amorphous organosilicate dielectric (SiCOH) with a CH2 bridge fraction of 0.25 (model composition Si32C16O48H32), reaction Si-O + NH3 → Si-NH2 + H-O of one molecule with one Si-O bond, for the bond with the lowest-lying transition state identified by PBE0-D3(BJ) on r²SCAN+rVV10 geometries (remark: barely checked against measurements; the glass is a bond-switching model; probably about 0.2 eV too low, to judge by coupled cluster on molecules) → activation barrier (from the molecule's lowest state beside the bond) 1.41 eV
bare Cu(111), reaction HfCp(OMe)3 → Hf(OMe)3* + C5H5* (HfCp(OMe)3 = (cyclopentadienyl)trimethoxohafnium), 0.88 nm² cell by rev-vdW-DF2//r²SCAN+rVV10 (remark: r2SCAN+rVV10 missed its lab check on barriers; crowded by its periodic images) → activation barrier (from the adsorbed state) 0.79 eV, transition-state energy (relative to the separated reactants) -0.03 eV
clean GaAs(001)-c(4×4)β, strained by +3.0% in its plane, reaction 2 As (top layer) → As2(g) + a dimer vacancy (desorption of a group V dimer) at the two atoms of one dimer (bare As and bare As), the block's central dimer, A_cell = 1.35 nm² by RPBE//r²SCAN+rVV10 (remark: not checked against measurements; for the first to leave a perfect terrace; no saddle was found) → activation barrier 3.40 eV
2×1-reconstructed Si(001) with rebonded SB steps, otherwise H-terminated, reaction SiH3* + H* → SiH2* + H2(g) (elimination from an adsorbed fragment; the group's H leaves with the other site's H) at two neighbouring rebonded atoms at a step's foot (Si-SiH3 and Si-H), surface cell area 4.73 nm² by rev-vdW-DF2//r²SCAN+rVV10 (remark: not checked against measurements) → activation barrier 2.87 eV, reverse barrier (from the adsorbed products) 1.83 eV
amorphous TiO2 with 4.1 OH/nm², reaction MoO2Br2 → MoO2Br* + Br*, 1.46 nm² surface unit cell by r²SCAN+rVV10 (remark: this method missed its lab check on barriers; one patch of a glass that a learned potential made; the saddle may be that of another motion) → activation barrier (from the adsorbed state) 0.40 eV, transition-state energy (relative to the separated reactants) -1.00 eV
amorphous Al2O3 with 7.2 OH/nm², reaction O-H* + SiMe2(C2H4CF3)(NMe2) → O-SiMe2(C2H4CF3)* + HNMe2 (SiMe2(C2H4CF3)(NMe2) = (dimethylamino)dimethyl(3,3,3-trifluoropropyl)silane), 1.11 nm² surface unit cell by HSE06-D3(BJ)//r²SCAN+rVV10 (remark: r2SCAN+rVV10 missed its lab check on barriers; a higher saddle may lie on the way; one patch of a glass that a learned potential made; the saddle covers only part of the step; the slab has a lower form) → activation barrier (from the adsorbed state) 0.81 eV, transition-state energy (relative to the separated reactants) -0.54 eV
Ge(100)-2×1 covered by OH and H (one each per dimer), same-side OH arrangement along the dimer row, reaction O-H* + SiH3(NiPr2) → O-SiH3* + HNiPr2 (first ligand exchange), surface cell area 1.28 nm² by ωB97M-V//r²SCAN+rVV10 (remark: r2SCAN+rVV10 missed its lab check on barriers; a higher saddle may lie on the way) → activation barrier (from the adsorbed state) 0.60 eV, transition-state energy (relative to the separated reactants) -0.18 eV
amorphous SiO2 with 4.1 OH per nm², etch step (*O)Si(OH)3 + HCOOH(g) → *OH + Si(OCHO)(OH)3(g) (HCOOH breaking the last Si-O back bond; once the site has reacted with 2 H2O), at the Si that starts bonded to O at 1.61, O at 1.61, O at 1.63 and O at 1.65 Å, whose 1.63 Å bond breaks, 1.45 nm² cell by HSE06-D3(BJ)//r²SCAN+rVV10 (remark: r2SCAN+rVV10 missed its lab check on barriers; a higher saddle may lie on the way; one patch of a glass that a learned potential made; one site of one small amorphous model; the surface is metastable, as it has a lower form) → activation barrier (from the adsorbed state) 1.82 eV, transition-state energy (relative to the separated reactants) 0.88 eV, reverse barrier (from the adsorbed products) 1.30 eV, overall barrier (largest rise from any state to a later one, desorption included) 1.82 eV
TiN(100) (clean surface), reaction ethanedithiol → C2H5S2* + H* (by S-H scission, with the H going to the surface's N; ethanedithiol = 1,2-ethanedithiol), 1.16 nm² surface unit cell by r²SCAN+rVV10 (remark: this method missed its lab check on barriers; its electronic state is in doubt) → activation barrier (from the adsorbed state) 0.16 eV
clean Si(001)-(2×1) surface with P as the topmost atomic layer, reaction 2 P (top layer) → P2(g) + a dimer vacancy (desorption of a group V dimer) at the two atoms of one dimer (bare P and bare P), surface cell area 2.36 nm² by HSE06-D3(BJ)//r²SCAN+rVV10 (remark: not checked against measurements; for the first to leave a perfect terrace; no saddle was found) → activation barrier 6.10 eV
otherwise clean Si(001)-2×1, reaction Br* + H* → HBr(g) (recombinative desorption) at facing atoms of two dimer rows (Ge-Br and Ge-H), 2.36 nm² cell by r²SCAN+rVV10 (remark: this method missed its lab check on barriers; a bare dimer is flat rather than buckled in some state; a state with two lone dangling bonds may have a lower, spin-polarized form; no saddle was found) → activation barrier 2.00 eV
bare (110) face of molybdenum, reaction [C6H5N]H* + InMe3 → [C6H5N]InMe2* + CH4 (InMe3 = trimethylindium) at a full inhibitor layer of aniline (bound by aniline → C6H6N* + ½ H2; 2.6 per nm²), 1.54 nm² surface unit cell by optB88-vdW//r²SCAN+rVV10 (remark: not checked against measurements; its electronic state is in doubt) → activation barrier (from the adsorbed state) 1.50 eV
Cu2O(100) with 5.6 bridging OH per nm² (a model of copper's native oxide), reaction MoF6 → MoF5* + F*, 1.43 nm² cell by rev-vdW-DF2//r²SCAN+rVV10 (remark: r2SCAN+rVV10 missed its lab check on barriers; a spin crossing wasn't calculated; a structure isn't fully relaxed; an electron probably moves on adsorption; the adsorbed molecule is an ion) → activation barrier (from the adsorbed state) 0.87 eV
amorphous HfO2 with 6.7 OH/nm², reaction Ru(EtCp)2 → Ru(EtCp)* + EtCp* (Ru(EtCp)2 = bis(ethylcyclopentadienyl)ruthenium), 1.19 nm² surface unit cell by ωB97M-V//r²SCAN+rVV10 (remark: r2SCAN+rVV10 missed its lab check on barriers; crowded by its periodic images; one patch of a glass that a learned potential made; the saddle may be that of another motion) → activation barrier (from the adsorbed state) 3.22 eV
bare (110) face of tungsten, reaction Si(OH)(OtBu)3 → C12H27O4Si* + H* (by C-H scission; Si(OH)(OtBu)3 = tris(tert-butoxy)(hydroxy)silane), 1.13 nm² surface unit cell by r²SCAN+rVV10 (remark: this method missed its lab check on barriers; crowded by its periodic images; the adsorbed molecule has a nearly broken bond) → activation barrier (from the adsorbed state) 0.49 eV
hydroxylated (111) surface of MgO with 13.1 bridging OH nm⁻², reaction O-H* + Hf(NMe2)4 → O-Hf(NMe2)3* + HNMe2 (first ligand exchange), surface cell area 0.91 nm² by ωB97M-V//r²SCAN+rVV10 (remark: r2SCAN+rVV10 missed its lab check on barriers; crowded by its periodic images) → activation barrier (from the adsorbed state) 0.44 eV, transition-state energy (relative to the separated reactants) -0.67 eV, reverse barrier (from the adsorbed products) 1.43 eV
hydroxylated (-111) surface of monoclinic ZrO2, with 4.5 bridging OH groups per nm², reaction C6H11O* + H2O → C6H12O + OH* at a full inhibitor layer of 3-hexyne (bound by hexyne + H* → C6H11*; 3.0 per nm²), 1.33 nm² surface unit cell by ωB97M-V//r²SCAN+rVV10 (remark: r2SCAN+rVV10 missed its lab check on layers' densities and losses; the top comes before the co-reactant splits) → activation barrier (from the adsorbed state) 1.57 eV, transition-state energy (relative to the separated reactants) 0.34 eV
amorphous Si2N2O with 1.7 NH2, 3.4 OH and 3.4 NH per nm², reaction N-H* + HfCl4 → N-HfCl3* + HCl, 1.18 nm² cell by optB88-vdW//r²SCAN+rVV10 (remark: r2SCAN+rVV10 missed its lab check on barriers; a lower path may exist; includes a surface proton's move; its edge-sharing tetrahedra may be unusually reactive; one patch of a glass that a learned potential made; the slab has a lower form) → activation barrier (from the adsorbed state) 1.64 eV
amorphous Si3N4 with 4.3×10¹⁴ cm⁻² NH2 and 4.3×10¹⁴ cm⁻² NH, reaction N-H* + SiH3Cl → N-SiH3* + HCl, 1.16 nm² surface unit cell by HSE06-D3(BJ)//r²SCAN+rVV10 (remark: r2SCAN+rVV10 missed its lab check on barriers; its edge-sharing tetrahedra may be unusually reactive; one patch of a glass that a learned potential made; the slab has a lower form) → activation barrier (from the adsorbed state) 0.69 eV, transition-state energy (relative to the separated reactants) -0.35 eV
bare Ru(0001), reaction C6H13S* → C6H12 + SH* at a full inhibitor layer of hexanethiol (bound by HexSH → C6H13S* + ½ H2; 5.7 per nm²), 1.57 nm² cell by r²SCAN+rVV10 (remark: this method missed its lab check on layers' densities and losses; a lower path may exist) → activation barrier 1.73 eV
InP(100)-(2×2), ending in P dimers with one H each, etch step *PH + HI(g) → I (on 1 P) + *PH-H (HI splitting its H-I bond), 1.39 nm² cell by RPBE//r²SCAN+rVV10 (remark: not checked against measurements; a lower path may exist) → activation barrier (from the adsorbed state) 0.79 eV, transition-state energy (relative to the separated reactants) 0.77 eV, reverse barrier 0.06 eV
hydroxylated wurtzite ZnO(0001), with 5.6 bridging OH per nm², reaction Hf(NMe2)4 → Hf(NMe2)3* + NMe2* (with further changes of bonds; Hf(NMe2)4 = tetrakis(dimethylamido)hafnium), 1.08 nm² cell by HSE06-D3(BJ)//r²SCAN+rVV10 (remark: r2SCAN+rVV10 missed its lab check on barriers; crowded by its periodic images; includes a rearrangement of the surface; the polar slab has an unscreened field; the saddle may be that of another motion) → activation barrier (from the adsorbed state) 0.43 eV
clean Si0.75Ge0.25(001)-(2×1) with ain-plane = a_Si (ε = −1.0%), reaction P (adatom) + Si (top layer) → P (top layer) + Si (adatom) (an adatom's exchange into the top layer), surface cell area 2.36 nm² by rev-vdW-DF2//r²SCAN+rVV10 (remark: not checked against measurements; one random arrangement of the alloy) → activation barrier 0.95 eV, reverse barrier 0.87 eV, overall barrier (largest rise from any state to a later one) 0.95 eV
a-SiCN:H with 39 at.% H (modeled as Si36N22C28H54), reaction Si-H + H2 → Si-H + H2 of one molecule with one Si-H bond, for the bond with the lowest-lying transition state identified by PBE0-D3(BJ) on r²SCAN+rVV10 geometries (remark: barely checked against measurements; the glass is a bond-switching model; probably about 0.2 eV too low, to judge by coupled cluster on molecules) → activation barrier (from the molecule's lowest state beside the bond) 1.55 eV